{"compound": "RhSi", "space_group": "Pnma", "system": "Na migration by the vacancy mechanism, on Si's site, paired with a vacancy of Si, axes b < a < c", "method": "RPBE on r2SCAN geometries", "remark": "the same calculation in r2SCAN missed its lab check", "activation energy of diffusion at a fixed vacancy concentration [eV]": 0.61}
{"compound": "reaction Ru(C6H6)(chd)* → Ru(C6H6)* + chd* on Al-terminated RuAl(100) precovered with 4.3 C2H5 per nm²", "system": "1.61 nm² cell, chd: 1,3-cyclohexadiene", "method": "r2SCAN+rVV10//rev-vdW-DF2", "remark": "the same calculation in rev-vdW-DF2 missed its lab check on clean surfaces' barriers; only an estimate, as no saddle converged", "activation barrier from the adsorbed reactant [eV]": 5.55, "energy of the transition state relative to the gas-phase reactant [eV]": 4.90}
{"compound": "θ-TaN(0001), with a full layer of NH in the places of the next N", "system": "reaction N-H* + MoO2Cl2 → N-MoO2Cl* + HCl (first ligand exchange), 0.89 nm² cell", "method": "rev-vdW-DF2//r2SCAN+rVV10", "remark": "r2SCAN+rVV10 missed its lab check on barriers; a higher saddle may lie on the way; a lower path may exist; a structure isn't fully relaxed; its electronic state is in doubt", "activation barrier (from the adsorbed state) [eV]": 1.06, "reverse barrier (from the adsorbed products) [eV]": 1.64}
{"compound": "ordered Ga0.875Al0.125As", "space_group": "F-43m, #216", "system": "Hf-on-Al substitution, chemically ordered alloy", "method": "HSE06", "remark": "this method missed its lab check", "highest stable charge [e]": 1, "lowest stable charge [e]": 0.00}
{"compound": "amorphous In-Zn oxide (In:Zn = 1:1)", "system": "In atom (bonded to 5 O; to 6 O without the defect; 2.22 Å from the defect) at an O vacancy (charge +2; the missing O was bonded to 2 In and 2 Zn; nearest metals In at 2.1 Å, In at 2.2 Å, Zn at 2.4 Å, Zn at 2.7 Å and Zn at 3.3 Å)", "method": "HSE06 on r2SCAN geometries", "remark": "such values missed their lab check, which had only other elements; a learned potential made the glass", "quadrupole coupling C_Q of ¹¹⁵In [MHz]": 229}
{"compound": "gaseous FeBr(CO)", "system": "name: bromo(carbonyl)iron", "method": "binary-encounter-Bethe (BEB) theory on Hartree-Fock orbitals with an ωB97M-V threshold", "remark": "not checked against measurements", "electron-impact ionization rate coefficient (Maxwellian electrons, kT = 2 eV) [m³/s]": 3.2e-16}
{"compound": "a Si dangling bond (backed by three Si) near the interface of Al2O3 on Si(001)", "system": "0.9 Å into the Si from interface 1, the upper (001) face of Si against Al2O3, total charge 0, reaction: Si-H + NH3 → Si-NH2 + H2", "method": "HSE06", "remark": "one path at one site in one model; an end point may not be fully relaxed; more than one step, with one saddle converged; not checked against measurements", "energy of the transition state relative to the neutral passivated site alone and NH3 in the gas [eV]": 1.87}
{"compound": "bixbyite diindium trioxide", "system": "pair made of a N-on-O substitution and a Ti-on-In substitution, charge +3, spin 1/2, on the In site with 6 O at a mean 2.19 Å, about C1 symmetry, nucleus: O with 4 In at 2.09 to 2.30 Å, 3.24 Å from the atom with the most spin", "method": "DD-PBE0 on HSE06 geometries", "isotropic ¹⁷O hyperfine coupling a [MHz]": -2.41, "axial ¹⁷O hyperfine coupling b (A∥ = a + 2b) [MHz]": -2.04, "quadrupole coupling eQVzz/h of ¹⁷O [MHz]": -1.88, "net spin on the atom (in its Voronoi cell) [electrons]": 0.011}
{"compound": "zircon (ZrSiO4)", "system": "pair made of a La-on-Zr substitution and an Y-on-Zr substitution, charge 0, spin 1, about C1 symmetry, nucleus: O with 1 Si at 1.65 Å and 2 Zr at 2.12 to 2.89 Å, with the most spin", "method": "DD-PBE0 on HSE06 geometries", "remark": "the defect's images may have set the spin's place", "isotropic ¹⁷O hyperfine coupling a [MHz]": -27.3, "axial ¹⁷O hyperfine coupling b (A∥ = a + 2b) [MHz]": -47.8, "quadrupole coupling eQVzz/h of ¹⁷O [MHz]": -9.83, "net spin on the atom (in its Voronoi cell) [electrons]": 0.586}
{"compound": "amorphous Sc2O3", "system": "one H2 molecule, at one cell's lowest site, centred 1.95 Å from the nearest atom of the undisturbed glass, closest contact H to O 1.85 Å", "method": "rev-vdW-DF2 on r2SCAN+rVV10 geometries", "remark": "not checked against measurements; a learned potential made the glass; bonds of the glass change; for the intact gas, which may also react with the glass", "solution energy (from the free gas, negative if bound) [eV]": 0.76}
{"compound": "amorphous SiO2 with 1.4 free OH per nm²", "system": "reaction Si* + CF3COOH(g) → Si(CF3COO)* + H* (on O) at a top Si atom (originally bonded to 4 O), 1.45 nm² cell", "method": "rev-vdW-DF2//r2SCAN+rVV10", "remark": "not checked against measurements; a state may be metastable; one patch of a glass that a learned potential made; the site is in a strained three-membered ring; the surface is metastable, as it has a lower form", "reaction energy of the ligand's uptake [eV]": -1.55}
{"compound": "otherwise clean GaN(11-20) surface", "system": "reaction Cl* + H* → HCl(g) (recombinative desorption) at two bonded surface atoms (Ga-Cl and N-H), 1.14 nm² surface cell", "method": "r2SCAN+rVV10", "remark": "other bonds change too; the saddle covers only part of the step", "Cl-H distance at the transition state (a bond that the reaction forms) [Å]": 1.31, "N-H distance at the transition state (a bond that the reaction breaks) [Å]": 2.22, "Ga-Cl distance at the transition state (a bond that the reaction breaks) [Å]": 2.63, "lower bound on the transition state's imaginary frequency [cm-1]": 47}
{"compound": "the aqueous cleavage of the Si-N bond of Si(NH2)2(OH)-NHSiH3 (a cluster model of silicon nitride) by water", "system": "6 further explicit waters, in pure water, associative path", "method": "ωB97M-V/SMD//B3LYP-D4", "remark": "this method missed its lab check; ωB97M-V's Si-N barriers are far below those from measured etch rates", "gas-phase electronic part of the Gibbs energy barrier at 25 °C [kJ/mol]": 30.7, "continuum solvation part of the Gibbs energy barrier at 25 °C [kJ/mol]": -50.7, "zero-point part of the Gibbs energy barrier at 25 °C [kJ/mol]": 15.6, "thermal enthalpy part of the Gibbs energy barrier at 25 °C [kJ/mol]": -7.0, "entropic (-TΔS) part of the Gibbs energy barrier at 25 °C [kJ/mol]": 62.0}
{"compound": "ordered In0.125Al0.875N", "space_group": "Cm, #8", "system": "Pd-on-In substitution, ordered alloy, Pd and In chemical potentials of -1.53 and 0 eV, respectively, referenced to the pure elements", "method": "r2SCAN with HSE06 band edges", "remark": "the defect may not keep this charge in a larger cell; an unsure finite-size correction; not checked against measurements", "formation energy with Fermi level at valence band top (charge +3) [eV]": 3.34}
{"compound": "amorphous gallium zinc oxide with an atomic Ga:Zn ratio of 1:5", "system": "H atom (neighbours Zn at 1.61 Å (which has 3 O), Zn at 1.64 Å (3 O); nearest O at 2.53 and 2.78 Å) at an O vacancy holding two H (charge 0; as two H on metals; the missing O was bonded to 4 Zn; nearest metals Zn at 1.6 Å, Zn at 2.1 Å, Zn at 2.1 Å, Zn at 2.7 Å and Zn at 3.5 Å)", "method": "r²SCAN", "remark": "such values missed their lab check, which had only other elements; a learned potential made the glass; includes a lasting rearrangement of the glass", "quadrupole coupling C_Q of ²H [MHz]": 0.087, "field-gradient asymmetry η": 0.24}
{"compound": "monoclinic HfO2", "space_group": "P21/c", "system": "Si on Hf's site next to W on Hf's site, charge 0, spin 1, about C1 symmetry, nucleus: O with 1 Si at 1.70 Å, 1 W at 2.36 Å and 2 Hf at 2.42 to 2.77 Å, 2.36 Å from the atom with the most spin", "method": "HSE06", "isotropic ¹⁷O hyperfine coupling a [MHz]": -12.3, "axial ¹⁷O hyperfine coupling b (A∥ = a + 2b) [MHz]": -1.65, "quadrupole coupling eQVzz/h of ¹⁷O [MHz]": -5.68, "field-gradient asymmetry η": 0.39, "net spin on the atom (in its Voronoi cell) [electrons]": 0.042, "net s spin on the atom (in its PAW sphere) [electrons]": 0.003}
{"compound": "elemental silicon-I", "system": "pair made of C in an interstitial position and N in an interstitial position, M_tot = 1 μ_B at q = 0, M_tot = 0 μ_B at q = -1", "method": "DD-r2SCAN", "remark": "such barriers missed their lab check, and real ones can be far lower", "classical capture barrier from the configuration-coordinate curves (electron capture at charge 0) [eV]": 0.13, "Marcus capture barrier (electron capture at charge 0) [eV]": 0.12, "Marcus capture barrier (hole capture at charge -1) [eV]": 1.64}
{"compound": "W replacing Ni at the Σ5 (210) symmetric tilt boundary about [001] in fluorite-structured NiSi2", "system": "one segregated atom for every 1.30 nm² of boundary", "method": "RPBE", "remark": "not checked against measurements", "segregation energy from a substitutional site in bulk NiSi2 (negative if bound) (most stable site) [eV]": -1.46}
{"compound": "NaCl-type ZnO with 16.7% Li and 16.7% Sc substitution on the cation sublattice", "system": "σ = 0, single SQS configuration, Zn32Li8Sc8O48", "method": "HSE06 on r2SCAN+rVV10 geometries", "remark": "the same calculation in r2SCAN+rVV10 missed its lab check", "energy relative to the wurtzite phase [meV per formula unit]": 31.8}
{"compound": "Si2N2O", "space_group": "Cmc21", "system": "B on Si's site next to N on O's site, charge +1, spin 1/2, about C1 symmetry, nucleus: Si with 1 O at 1.60 Å and 3 N at 1.70 to 1.81 Å, 2.68 Å from the atom with the most spin", "method": "HSE06", "remark": "the isotropic part lacks core polarization", "isotropic ²⁹Si hyperfine coupling a [MHz]": -47.0, "axial ²⁹Si hyperfine coupling b (A∥ = a + 2b) [MHz]": -4.46}
{"compound": "4H-carborundum", "space_group": "P6_3mc, #186", "system": "Mo in an interstitial position, 4H polytype, charge +3, spin 3/2, about C3v symmetry, nucleus: C with 4 Si at 1.88 to 2.06 Å and 1 Mo at 2.11 Å, 2.11 Å from the atom with the most spin, mean of 3 alike", "method": "r2SCAN on HSE06 geometries", "remark": "the ground state is unsure; in a test radical the isotropic part was over 25% off the all-electron value", "isotropic ¹³C hyperfine coupling a [MHz]": 7.59, "axial ¹³C hyperfine coupling b (A∥ = a + 2b) [MHz]": -3.14}
{"compound": "rhombohedral LaAlO3", "space_group": "R-3c", "system": "As migration by the interstitial mechanism, path: the lowest for long-range travel, charge +3", "method": "PBEsol", "remark": "rough, as the host's stress is far from linear; an unconfirmed saddle; not checked against measurements", "lowest principal value of the saddle's elastic dipole less the ground state's orientation average (positive if it expands the crystal) [eV]": -8.3, "middle principal value of the saddle's elastic dipole less the ground state's orientation average (positive if it expands the crystal) [eV]": -2.0, "highest principal value of the saddle's elastic dipole less the ground state's orientation average (positive if it expands the crystal) [eV]": 9.0}
{"compound": "an N dangling bond (backed by two Ga and one Al) near the interface of Si3N4 on the polar faces of Al0.25Ga0.75N", "system": "0.8 Å into the Al0.25Ga0.75N from interface 2, the N face, (000-1), of Al0.25Ga0.75N against Si3N4, total charge 0, reaction: N-H → bare N + H on a nearby anion", "method": "r2SCAN + transition-state theory with a kT/h prefactor", "remark": "one path at one site in one model; not checked against measurements", "log10 of the zero-point-corrected forward rate per second (at 125 °C)": -6.9, "log10 of the zero-point-corrected forward rate per second (at 400 °C)": 1.4, "log10 of the zero-point-corrected reverse rate per second (at 125 °C)": 4.3, "log10 of the zero-point-corrected reverse rate per second (at 400 °C)": 8.0}
{"compound": "cubic boron monoarsenide", "system": "pair made of an As antisite on the B site and a B vacancy, minimum-energy configuration at every charge state", "method": "HSE06", "remark": "the spin is unsure; not checked against measurements", "lowest principal value of the elastic dipole (positive if it expands the crystal) (charge +1, Fermi level at the valence band top) [eV]": 9.9, "middle principal value of the elastic dipole (positive if it expands the crystal) (charge +1, Fermi level at the valence band top) [eV]": 10.3, "highest principal value of the elastic dipole (positive if it expands the crystal) (charge +1, Fermi level at the valence band top) [eV]": 18.4}